DFT-r2SCAN run on monoclinic GeSiTi [C2/c] finished: formation enthalpy = -0.43 eV per atom
r2SCANh run on half-Heusler PbPdZr finished: formation enthalpy = -0.71 eV per atom
HSE06+D3 run on rhombohedral As4CdGa4S [R3m] finished: formation enthalpy = -0.48 eV per atom
DFT-r2SCAN run on FeNiSb4 [P21/c] finished: formation enthalpy = -0.05 eV per atom
DFT-r2SCAN run on monoclinic Au5In3Rb2 [C2/m] finished: formation enthalpy = -0.32 eV per atom
r2SCAN+rVV10 run on monoclinic Se7Sn5 [C2/m] finished: formation enthalpy = -0.43 eV per atom
r2SCAN+U run on monoclinic Ca5Cu6O12 [P2/c] finished: formation enthalpy = -1.88 eV per atom
r2SCAN+U run on rhombohedral MgMn2O6Sn [R3] finished: formation enthalpy = -2.17 eV per atom
DFT-r2SCAN run on monoclinic AsGe2Hg2P3 [C2] finished: formation enthalpy = 0.00 eV per atom
r2SCAN+rVV10 run on Mg5Si2O8F2 [P21/c] finished: formation enthalpy = -3.27 eV per atom
DFT-r2SCAN run on tetragonal Mg3Ni [P4_2/mnm] finished: formation enthalpy = -0.06 eV per atom
DFT-PBEsol run on AlC2Cr3 MAX phase finished: formation enthalpy = -0.13 eV per atom
r2SCAN+rVV10 run on rhombohedral CdIn4Sb4Se [R3m] finished: formation enthalpy = -0.29 eV per atom
DFT-r2SCAN run on tetragonal BaHg8 [I4/mmm] finished: formation enthalpy = -0.25 eV per atom
DFT-r2SCAN run on trigonal Ca2Pt12Si7 [P-3] finished: formation enthalpy = -0.89 eV per atom
DFT-r2SCAN run on Zr7Ir3 [P63mc] finished: formation enthalpy = -0.66 eV per atom
r2SCAN+U run on Cu2CoTeO6 [I212121] finished: formation enthalpy = -1.08 eV per atom
DFT-r2SCAN run on hexagonal Ag2Al3Ba [P6/mmm] finished: formation enthalpy = -0.26 eV per atom
r2SCAN+U run on orthorhombic manganese(II) orthogermanate [Pbam] finished: formation enthalpy = -1.99 eV per atom
DFT-r2SCAN run on ilmenite-type CuO3V [R-3] finished: formation enthalpy = -1.92 eV per atom
DFT-r2SCAN run on Ag2CuAsSe4 [I-4] finished: formation enthalpy = -0.14 eV per atom
r2SCAN+rVV10 run on tetragonal Te2V3 [I4/mmm] finished: formation enthalpy = -0.26 eV per atom
DFT-r2SCAN run on rhombohedral FeLi2O8Ti3 [R3m] finished: formation enthalpy = -2.82 eV per atom
r2SCAN+U run on pyrochlore Mn2O7Sc2 finished: formation enthalpy = -2.83 eV per atom